{"compound": "TiGe₂O₆", "space_group": "No. 15", "method": "DD-RSH-CAM with spin-orbit coupling", "calculated excess of the least direct gap over the band gap by DD-RSH-CAM [eV]": 0.08}